Simulation summary

[LAK + a wind-force scattering model] Ag (space group No. 225), hop of a single Ga impurity into an adjacent Ag vacancy, 2.9 Å hop along (0, 0.5, 0.5) in fractional coordinates (remark: the same calculation in r2SCAN missed its lab check): electron-wind parameter K = ρZ_wind for I ∥ jump vector, counted negative when the wind drives the atom along the electron flow = -441 μΩ cm
[HSE06 on r2SCAN+rVV10 geometries] free-standing Hf₀.₅Zr₀.₅O₂ slab (parent phase: polar orthorhombic Pca21, orientation: (001), cation layers: 6), polar c axis, alternating Hf and Zr planes, 1 O per 26 Å² cell on each surface replaced by 2 Cl apiece, surfaces labeled by the as-cut polarization (remark: not checked against measurements): E_rel of the parent crystal (reference: bulk monoclinic P21/c) = 67.1 meV per cation
[RPBE//r2SCAN+rVV10] a-SiO₂ (4.1 F/nm²), etch step (*O)2SiF2 + CHF3(g) → (*O)SiF3 + *OCHF2 (CHF3 breaking the Si-O back bond), central Si with r(Si–F) = 1.56, 1.58 Å and r(Si–O) = 1.60, 1.61 Å before reaction, scissile bond 1.61 Å, A_cell = 1.45 nm² (remark: not checked against measurements; one patch of a glass that a learned potential made; one site of one small amorphous model; the surface is metastable, as it has a lower form): adsorption energy ΔE_ads of the unreacted species (more negative = more strongly bound) = 0.30 eV, product energy minus the sum of the isolated reactant energies = 0.42 eV
[r2SCAN ΔSCF on r2SCAN+rVV10 geometries] clean Si-Co-Si trilayer-terminated CoSi₂(111), N atom (bonded to 2 C and Si, and to Si of the surface; one of 2 alike) of intact adsorbed SiH(NMe2)3, adsorbed at a surface density of 0.91 × 10¹⁴ per cm² (remark: its lab check passed, but had no case like this; at best metastable, as a reacted form is lower; the hole is probably overscreened in this small cell): Fermi-referenced N 1s XPS binding energy calibrated to a single measured peak = 400.16 eV
[r²SCAN] low-density amorphous InGaZnO₄ (4.75 g/cm³), O atom (bonded to 2 In and 1 Zn; 2.41 Å from the defect) at an O vacancy holding two H (charge +2; as one H on metal and a hydroxyl; the missing O was bonded to 2 In and 1 Ga; nearest metals Ga at 1.7 Å, In at 2.0 Å, In at 2.3 Å, In at 3.6 Å and Zn at 4.6 Å) (remark: not checked against measurements; a learned potential made the glass; without the cell's charged background, about 0.2 eV higher per unit of positive charge; with the core hole its sign may differ): initial-state contribution to the O 1s binding energy shift from the average over O atoms in the defect-free film = 0.51 eV, O 1s binding energy shift without final-state effects, relative to the same atom in the absence of the defect = 0.97 eV
[PBE0-D3(BJ)/SMD//B3LYP-D4] reaction Ge(OH)₃-OGe(OH)₃ + HO₂⁻ (aq, Ge-O cleavage, anion O-O bond kept, GeO₂ cluster model), 3 added explicit waters, c(etchant) = 1 mol/L, along the associative path (remark: this method missed its lab check): G(reactant complex) − G(separated reactants) at 25 °C = -25.0 kJ/mol, Gibbs energy of activation for TS1 measured from the separated reactants (Ge-O formation and H transfer, 25 °C) = -3.3 kJ/mol, relative Gibbs energy of the intermediate adduct (25 °C, separated reactants taken as zero) = -26.5 kJ/mol, free energy of the second transition state (Ge–O bond breaking) relative to the isolated reactants at 25 °C = 10.5 kJ/mol, Gibbs free energy of the product complex relative to the separated reactants at 25 °C = -24.3 kJ/mol
[CCSD(T)//ωB97X-D3(BJ)] gaseous GeH3Br, name: bromogermane (remark: not checked against measurements): AIE = 10.26 eV, adiabatic electron affinity = 0.33 eV, anion VDE = 2.12 eV
[RPBE//r2SCAN+rVV10] Mo(110) with 0.9 F per nm² on its terrace, etch step *MoOF + *F → MoOF2(g) (the Mo is an adatom, and takes F from the terrace), 1.12 nm² cell (remark: not checked against measurements): activation energy = 0.66 eV, reverse barrier from the adsorbed products = 0.35 eV
[PBEsol ΔSCF on r2SCAN+rVV10 geometries] β-Si₃N₄ (0001) facet functionalized with NH₂ at 6.0/nm² and NH at 6.0/nm², Cl atom (bonded to B; accepting an H bond from N; one of 3 alike) of intact adsorbed BCl3, adsorbed at a surface density of 0.67 × 10¹⁴ per cm² (remark: its lab check passed, but had no case like this): Cl 2p3/2 binding energy (referenced to the vacuum level of the adsorbate-free surface, calibrated to one measured line) = 203.14 eV
[r2SCAN ΔSCF on r2SCAN+rVV10 geometries] bare W(110), Ta atom (in Cl4Ta; bonded to 4 Cl, and to 4 W of the surface) of reacted TaCl5 (split into Cl4Ta (on W) and Cl (on W)), coverage 0.88 per nm² (remark: not checked against measurements; other products may be lower; less sure for a transition metal in a compound): ΔEB(Ta 4f7/2) relative to Ta bound to 5 Cl in TaCl₅(g), with the adsorbate-free work function φ added to the Fermi-referenced EB = -5.23 eV, Ta 4f7/2 BE shift due to initial-state effects, relative to Ta with bonds to 5 Cl in TaCl₅ vapor, with the adsorbate-free surface's WF added = -2.16 eV, screening contribution to the Ta 4f7/2 binding energy shift with respect to Ta bound to 5 Cl in gaseous TaCl₅, with the work function of the adsorbate-free surface added = -3.07 eV
[r²SCAN] a-InGaO (In:Ga = 3:1), O atom (neighbours In at 1.99 Å (which has 4 O), In at 2.05 Å (5 O), In at 2.13 Å (6 O); 2.01 Å from the defect) at an O vacancy (charge +2; the missing O was bonded to 3 In; nearest metals In at 2.2 Å, In at 2.3 Å, In at 2.3 Å, In at 3.6 Å and In at 3.6 Å) (remark: such values missed their lab check; a learned potential made the glass): nuclear quadrupole coupling constant C_Q of ¹⁷O = 5.63 MHz, quadrupolar asymmetry parameter ηQ = 0.35
[ωB97M-V//ωB97X-D3(BJ)] gas-phase reaction CH₂FCH₂F⁺ → CH₂FCH₂⁺ (rearranged) + F, parent molecule: 1,2-difluoroethane (remark: not checked against measurements): ΔE of dissociation at 0 K = 1.13 eV
[r²SCAN] polar orthorhombic (Pca21) Hf0.5Zr0.5O2 with Si on 6.25% of the cation sites and uncompensated vacancies on 3.12% of the O sites, stress-free, one quasi-random Hf15Zr15Si2O62 cell (remark: not checked against measurements; the polar phase is strongly distorted): lattice parameter a = 5.281 angstrom, lattice parameter b = 5.043 angstrom, c = 5.054 angstrom
[r²SCAN] gallium nitride (GaN) (space group No. 186), Mg replacing Ga at a screw-type threading dislocation with a c-type Burgers vector, [0001] Burgers vector, [0001] line, energetically preferred core among those found, defect–defect distance along the line 10.4 Å (remark: this method missed its lab check in Si): dislocation binding energy for a Fermi level 1.02 eV above the valence band maximum, positive if attractive = 0.96 eV, dislocation binding energy for a Fermi level 2.25 eV above the valence band maximum, positive if attractive = 0.70 eV
[harmonic transition-state theory on r2SCAN+rVV10//rev-vdW-DF2] reaction SiN* → N* + Si* on Ru/Si-terminated CsCl-type RuSi(110) (remark: the same calculation in rev-vdW-DF2 missed its lab check on barriers; the saddle has no imaginary mode on a rigid slab): lg(k_fwd/s⁻¹) at 200 °C = -0.8, lg(k_fwd/s⁻¹) at 300 °C = 1.6, lg(k_fwd/s⁻¹) at 400 °C = 3.2, log10(k_rev/s⁻¹) at 300 °C, per site at unit coverages = 7.7
[rev-vdW-DF2] the reaction SiH4* + Cl* → SiH3* + HCl* on Si-terminated IrSi(011) (axes b < a < c): Si-H bond length in the transition state (breaking bond) = 1.96 angstrom, H-Cl bond length in the transition state (forming bond) = 1.59 angstrom, modulus of the imaginary harmonic frequency of the transition structure on a rigid slab = 844 cm-1, q_ads(TS), net Bader charge = -0.30 e, change in forward activation energy on including zero-point energy = -0.10 eV
[r2SCAN-D4//PBE0-D3(BJ)] gas-phase reaction InF3(py) → InF3 + pyridine, py: pyridine (remark: this method missed its lab check): reaction enthalpy for bond cleavage at 298 K = 152.7 kJ/mol
[r2SCAN with half a core hole] amorphous In-Ga-Zn oxide (In:Ga:Zn = 1:1:2), O atom (neighbours Zn at 1.88 Å (which has 4 O), In at 2.13 Å (5 O), In at 2.26 Å (6 O), In at 2.48 Å (6 O)), defect-free, quenched sample 2, 1 eV broadening, energy scale calibrated to ZnO's measured peak (remark: such values missed their lab check; a learned potential made the glass): O K-edge XANES onset energy at σ = 0.25 Mb = 531.17 eV, O K-edge XAS centroid (528–548 eV) = 538.44 eV, O K-edge XAS peak position (1st of 4 peaks) = 532.9 eV, energy position of oxygen K-edge XANES peak 2 of 4 = 536.0 eV, energy position of peak 3 of 4 in the O K-edge absorption spectrum = 538.4 eV, E_peak (O K-edge XAS, peak 4 of 4) = 545.9 eV
[r2SCAN+rVV10] polar Pca2₁ phase of HfO₂ with 6.25 cat.% Si and 6.25 cat.% Ce, mechanically free, single Hf₂₈Si₂Ce₂O₆₄ SQS, monodomain, long axis as 1, polarization as 3, sign of P taken from the fluorite reference (remark: not checked against measurements): elastic modulus C11 = 301 GPa, elastic modulus C22 = 350 GPa, elastic modulus C33 = 356 GPa, elastic modulus C23 = 115 GPa, elastic modulus C13 = 96 GPa, elastic modulus C12 = 115 GPa
[r2SCAN on r2SCAN+rVV10 geometries] slab model of the tetragonal HfO₂ (101) surface (P42/nmc, free-standing, 6 cation layers), indexed on a 3.6 × 3.6 × 5.2 Å cell, bare, doped with 1 Al for Hf and 1 interstitial H per 45 Å² cell, dopants in the middle layers (remark: not checked against measurements; the doped film is only metastable): dissolution energy of aluminium from α-alumina and H₂O, with monoclinic HfO₂ as by-product = 1.074 eV per Al, absolute change in vacuum-level offset upon doping = 0.03 eV
[CCSD(T)//ωB97X-D3(BJ)] reaction InH₂(NH₃)(g) + e⁻ → InH₂⁺(g) + NH₃(g) + 2e⁻ (remark: not checked against measurements): thermochemical reaction threshold ΔE(0 K) = 7.27 eV
[HSE06 on r2SCAN geometries] aluminum antimonide (AlSb) (space group No. 216), coherent twin interface on the (111) plane, twinned by rotation, not reflection, both in-plane axes shortened by 2% (remark: not checked against measurements): planar fault energy = 7.5 mJ/m²
[rev-vdW-DF2] adsorbed CH₂OH on Ni/Si-terminated NiSi(111) (remark: this method missed its lab check): ΔE_form with CH₄, H₂O and H₂ gases as the energy reference = 0.53 eV
[LAK on r2SCAN geometries] amorphous phase of In-Ga-Zn-O with 2:2:1 cation stoichiometry, In atom (neighbours O at 2.16, 2.17, 2.23, 2.25 and 2.34 Å; H at 1.84 Å; nearest metal Ga at 3.19 Å; 1.84 Å from the defect) at interstitial H (charge -1; as H on metal; nearest metals In at 1.8 Å, In at 1.9 Å, Ga at 2.7 Å, Ga at 3.2 Å and In at 3.4 Å) (remark: such values missed their lab check, which had only other elements; a learned potential made the glass; usually not the lowest form at this charge; the sign means little, as η is near 1): quadrupole coupling constant C_Q of ¹¹⁵In = -181 MHz, quadrupolar asymmetry parameter ηQ = 0.91
[GGA-PBEsol] rutile TiO2 with 1 Sc for Ti and 1 Sb for Ti in 8 formula units, lowest arrangement found, stress-free, space group C2/m, the ideal rutile cell's axes a ≤ b (remark: the same calculation in PBEsol on the r2SCAN+rVV10 structure missed its lab check): high-frequency dielectric constant along a = 6.23, clamped-ion permittivity along the b axis = 6.23, optical dielectric constant along the c axis = 7.18
[rev-vdW-DF2//r2SCAN+rVV10] Ru(0001) (clean surface), reaction Hf(OiPr)4 → C12H27HfO4* + H* (by C-H scission; Hf(OiPr)4 = tetraisopropoxohafnium), in-plane cell area 1.57 nm² (remark: r2SCAN+rVV10 missed its lab check on barriers): activation energy from the adsorbed state = 0.66 eV, transition-state level, with the zero of energy at the separated reactants = -2.05 eV
[r2SCAN + Boltzmann transport with electron-phonon scattering] LaGa₂ intermetallic (space group No. 191) (remark: this method missed its lab check on Hall coefficients for a constant mean free path; the lattice has imaginary phonons at 295 K in one or more functionals; the phonons aren't converged): ordinary Hall effect (OHE) coefficient in a weak a-axis magnetic field at 295 K (negative for electrons) = 5.46 ×10⁻¹⁰ m³/C, normal Hall coefficient at 295 K in a weak magnetic field parallel to c (negative for n-type conduction) = 5.96 ×10⁻¹⁰ m³/C, ordinary Hall coefficient R0 in the weak-field limit at 295 K, averaged over directions (negative for electron-like carriers) = 5.62 ×10⁻¹⁰ m³/C, lattice-scattering-limited Hall mobility at 295 K based on averages over directions = 11 cm² V⁻¹ s⁻¹
[RPBE ΔSCF on r2SCAN+rVV10 geometries] O-covered Ir(111) (0.25 ML, fcc sites, 2×2), Cl atom (bonded to Ir of the surface) of reacted HCl (split into Cl (on Ir) and H (on Ir)), adsorbed at a surface density of 0.98 × 10¹⁴ per cm² (remark: not checked against measurements; other products may be lower): BE(Cl 2p3/2) + Φ(adsorbate-free surface) − BE(Cl 2p3/2, Cl bonded to H in HCl gas) = -4.94 eV
[optB88-vdW//r2SCAN+rVV10] a-TiO₂ with an OH site density of 4.1 sites/nm², reaction O-H* + Hf(NMe2)4 → O-Hf(NMe2)3* + HNMe2 (Hf(NMe2)4 = tetrakis(dimethylamido)hafnium) at a full inhibitor layer of pyridine (bound by pyridine + H* → C5H6N*; 1.4 per nm²), in-plane cell area 1.46 nm² (remark: not checked against measurements; from a constrained structure, not a true saddle; one patch of a glass that a learned potential made; the reference layer relaxed to a lower form): transition-state level, with the zero of energy at the separated reactants = -1.26 eV, activation energy from the adsorbed state = 0.64 eV, shift of the transition-state energy by the inhibitor, inhibited less uninhibited surface, each at its best site = 0.91 eV
[r2SCAN+rVV10] adsorbed Ir monomer on ML 1T-PtSe₂, before reaction with the surface (remark: this method missed its lab check; rests on an intact structure that is metastable against reacting with the surface): binding energy relative to the free atom (positive = bound) = 2.88 eV
[scalar-relativistic r2SCAN] an isolated pair of neutral Mg and Rb atoms, lowest electronic state found, classical scattering by the repulsive part of the potential, Mg striking Rb at rest, by laboratory energy (remark: not checked against measurements): nuclear stopping cross-section εn at an incident energy of 128 eV = 165 eV Å², nuclear stopping cross-section εn at an incident energy of 385 eV = 266 eV Å², nuclear stopping cross-section εn at an incident energy of 1284 eV = 431 eV Å², nuclear stopping cross-section εn at an incident energy of 3853 eV = 586 eV Å²
[HISS] a Ge dangling bond (backed by three Ge) near the interface of SiO2 on Ge(001), 0.7 Å into the Ge from interface 1, total charge +1, reaction: Ge-H + H in a bond of the channel → bare Ge + H2 (remark: one path at one site in one model; not checked against measurements): forward reaction barrier = 0.99 eV, back-reaction barrier, Eb,rev = 0.84 eV, energy of the final state relative to the initial state = 0.15 eV